Simulation summary

LaAl₂ [No. 191]
functional: r²SCAN
D_calc: 4.15 g/cc
ΔE vs. competing phases: 27 meV atom⁻¹
cohesion energy: 4.22 eV atom⁻¹
density of states at the Fermi level: 0.52 per eV per atom
observed: LaAl2 (Fd-3m): density = 4.74 g/cm³ (X-ray density)

CaOs₂Si₂ [No. 139]
functional: r²SCAN
D_calc: 9.33 g/cc
ΔE vs. competing phases: -56 meV atom⁻¹
cohesion energy: 6.12 eV atom⁻¹
density of states at the Fermi level: 0.43 per eV per atom

TiAu₂ [No. 139], spin-unpolarized
functional: r²SCAN
D_calc: 14.55 g/cc
cohesion energy: 4.31 eV atom⁻¹
density of states at the Fermi level: 0.708 per eV per atom

NaAcMg4Zn12N12 [R3]
functional: r2SCANh
D_calc: 6.08 g/cc
ΔE vs. competing phases: 48 meV atom⁻¹

OsC₂O₂I₂ [No. 43]
functional: r2SCAN+rVV10
D_calc: 5.36 g/cc
ΔE vs. competing phases: 37 meV atom⁻¹
cohesion energy: 5.18 eV atom⁻¹

LiSbTe₂ [No. 164]
functional: r2SCAN+rVV10
D_calc: 5.65 g/cc
ΔE vs. competing phases: 28 meV atom⁻¹
cohesion energy: 2.84 eV atom⁻¹

MoCuCd₆As₁₆ [No. 23]
functional: r2SCAN+rVV10
D_calc: 5.95 g/cc
ΔE vs. competing phases: 138 meV atom⁻¹
cohesion energy: 2.79 eV atom⁻¹

KLa₃Pd₂Te₃ [No. 164]
functional: r2SCAN+rVV10
D_calc: 6.08 g/cc
ΔE vs. competing phases: 52 meV atom⁻¹
cohesion energy: 4.75 eV atom⁻¹
density of states at the Fermi level: 0.26 per eV per atom

NiIn₈Se₇ [No. 160]
functional: r2SCAN+rVV10
D_calc: 5.91 g/cc
ΔE vs. competing phases: 147 meV atom⁻¹
cohesion energy: 3.26 eV atom⁻¹

K₂SnO₃ [No. 62]
functional: r2SCAN+rVV10
D_calc: 3.96 g/cc
ΔE vs. competing phases: 14 meV atom⁻¹
cohesion energy: 4.14 eV atom⁻¹
observed: density = 3.83 g/cm³ (X-ray density, X-ray diffraction)

In₂GaAlO₆ [No. 33]
functional: r²SCAN
D_calc: 6.00 g/cc
cohesion energy: 5.04 eV atom⁻¹

YMgSiO4F [C2/c]
functional: r²SCAN
D_calc: 4.16 g/cc
ΔE vs. competing phases: 5 meV atom⁻¹
cohesion energy: 6.36 eV atom⁻¹

Fe₃Te₄ [No. 15]
functional: r²SCAN
D_calc: 6.82 g/cc
ΔE vs. competing phases: 88 meV atom⁻¹
cohesion energy: 3.32 eV atom⁻¹
density of states at the Fermi level: 0.42 per eV per atom

Ta₄Se₉ [No. 38]
functional: r2SCAN+rVV10
D_calc: 7.41 g/cc
cohesion energy: 5.20 eV atom⁻¹
density of states at the Fermi level: 0.314 per eV per atom

Ag₂CdSiTeSe₃ [No. 8]
functional: r2SCAN+rVV10
D_calc: 5.64 g/cc
ΔE vs. competing phases: 62 meV atom⁻¹
cohesion energy: 3.23 eV atom⁻¹

Lu₆Rh₈O₂₁ [No. 15]
functional: r²SCAN
D_calc: 8.94 g/cc
cohesion energy: 5.80 eV atom⁻¹
density of states at the Fermi level: 0.066 per eV per atom

ordered In₀.₅Ga₀.₅N [No. 115]
functional: r²SCAN
D_calc: 6.60 g/cc
ΔE vs. competing phases: 62 meV atom⁻¹
cohesion energy: 4.02 eV atom⁻¹

Mn₂AlSiAs₄ [No. 82]
functional: r²SCAN
D_calc: 4.20 g/cc
ΔE vs. competing phases: 117 meV atom⁻¹
cohesion energy: 3.57 eV atom⁻¹
density of states at the Fermi level: 0.27 per eV per atom

NaZn₃GaS₅ [No. 19]
functional: r2SCAN+rVV10
D_calc: 3.80 g/cc
ΔE vs. competing phases: 41 meV atom⁻¹
cohesion energy: 3.45 eV atom⁻¹

KTb₃Ni₈As₈ [No. 123]
functional: r²SCAN
D_calc: 7.76 g/cc
ΔE vs. competing phases: 56 meV atom⁻¹
density of states at the Fermi level: 0.44 per eV per atom

Mg₃In₂Si₃O₁₂ [No. 62]
functional: GGA-PBEsol
D_calc: 4.16 g/cc
ΔE vs. competing phases: 19 meV atom⁻¹

NaLa₃Ga₄ [No. 59]
functional: r2SCAN+rVV10
D_calc: 5.44 g/cc
ΔE vs. competing phases: 33 meV atom⁻¹
cohesion energy: 3.86 eV atom⁻¹
density of states at the Fermi level: 0.51 per eV per atom

ScTaS [No. 129]
functional: r²SCAN
D_calc: 7.83 g/cc
cohesion energy: 6.27 eV atom⁻¹
density of states at the Fermi level: 0.433 per eV per atom

Fe2Pt6Be [Fm-3m]
functional: r²SCAN
D_calc: 16.49 g/cc
ΔE vs. competing phases: 226 meV atom⁻¹
cohesion energy: 5.44 eV atom⁻¹
density of states at the Fermi level: 0.55 per eV per atom

Cs₃Ir₄P₄ [No. 139]
functional: r2SCAN+rVV10
D_calc: 7.19 g/cc
ΔE vs. competing phases: 1 meV atom⁻¹
cohesion energy: 4.95 eV atom⁻¹
density of states at the Fermi level: 0.34 per eV per atom

NaBF4 [I-4]
functional: r²SCAN
D_calc: 2.50 g/cc
cohesion energy: 4.89 eV atom⁻¹
observed: NaBF4 (orthorhombic, Cmcm): density = 2.47 g/cm³ (293 K)

In7Ga5O18 [Cm]
functional: r²SCAN
D_calc: 6.32 g/cc
ΔE vs. competing phases: 25 meV atom⁻¹
cohesion energy: 4.66 eV atom⁻¹

PbSnTe₃ [No. 62]
functional: r2SCAN+rVV10
D_calc: 7.01 g/cc
ΔE vs. competing phases: 46 meV atom⁻¹
cohesion energy: 3.08 eV atom⁻¹
density of states at the Fermi level: 0.13 per eV per atom

PtPb₂Bi₂ [No. 100]
functional: r2SCAN+rVV10
D_calc: 12.42 g/cc
cohesion energy: 3.62 eV atom⁻¹
density of states at the Fermi level: 0.50 per eV per atom

Ba3La7Cr7Ti3O30 [P1]
functional: r2SCAN+U
D_calc: 6.53 g/cc
ΔE vs. competing phases: 8 meV atom⁻¹

Ag₈Zn₁₅Al₈Sn₂Te₃₁ [No. 1]
functional: HSEsol
D_calc: 5.53 g/cc
ΔE vs. competing phases: 56 meV atom⁻¹

ScZr₂Ru₄Bi [No. 139]
functional: r2SCAN+rVV10
D_calc: 10.30 g/cc
ΔE vs. competing phases: 53 meV atom⁻¹
cohesion energy: 6.21 eV atom⁻¹
density of states at the Fermi level: 0.12 per eV per atom